Computed values

Calculations on the (311) face of α-tin (H-terminated 9.9 Å slab) with PBEsol+D3(BJ) yield an ionization potential of 4.78 eV.
With DFT (r2SCAN), we obtain for monoclinic Ti2ZrMoS8 (C2/m) a net magnetization of 0.17 μ_B/atom.
Calculations on a neutral B-on-Rh antisite in LaRh2B2N (I4/mmm) (30-atom cell, from the pure elements) with DFT (r2SCAN) yield a ΔEf of 3.57 eV.
With DFT (r2SCAN), we obtain for a Li atom occupying an Au lattice site (Li_Au) in cubic Zr3Au2Al (Fd-3m) (1/8 substitution) a unit-cell edge length a of 12.33 Å, a mean distance between the dopant and its 12 nearest neighbours of 2.872 Å and a relative variation of the volume per atom of -0.632 %.
With DFT (r2SCAN), we obtain for trigonal Rh2Ga2Ge (P-3m1) a mean density of states in a window of roughly ±0.4 eV centred on EF of 0.479 states/eV per atom.
Calculations on a S atom occupying a Se lattice site (S_Se) (next to 3 Pd) in monoclinic PtPd2Te4Se2 (Cm) (1/6 substitution) with HSEsol (remark: doubtful: the average over energy may be far from the value at the Fermi level itself, and can even change the other way) yield a mean density of states in a window of roughly ±0.4 eV centred on EF of 0.265 states/eV per atom.
With DFT (PBEsol), we obtain for an Ir atom occupying a Ti lattice site (Ir_Ti) in rutile titanium dioxide (1/8 substitution) a net magnetic moment of the simulation cell (spin only) of 0.996 Bohr magnetons and a maximum local spin moment of 0.463 Bohr magnetons.
Calculations on a Hg atom occupying an Au lattice site (Hg_Au) (next to 1 Au, 1 In and 6 Sn) in hexagonal Au2InSn3 (P-6m2) (1/12 substitution) with mBEEF yield a mean density of states in a window of roughly ±0.4 eV centred on EF of 0.421 states/eV per atom.
Calculations on the (010) face of monoclinic SnTaNbO6 (Cm) (7.7-Å-thick slab) with WC (remark: doubtful: it includes the strain energy of another functional's geometry) yield a surface energy σ of 0.52 J m-2.
Calculations on the (100) face of tetragonal YTe2 (P4/nmm) (15.3-Å-thick slab) with hybrid DFT (HSE06) (remark: doubtful) yield a mean density of states in a window of roughly ±0.2 eV centred on EF of 0.235 states/eV per atom.
With BEEF-vdW, we obtain for a neutral Se vacancy (next to 2 Hf and 1 V) in a sheet of HfTiV2Se8 (36-atom cell) (remark: doubtful) a net magnetic moment of the simulation cell (spin only) of 7.591 Bohr magnetons.
With DFT (r2SCAN), we obtain for Li2ZnHfS4 (P-42m) an incompressibility of 44 GPa.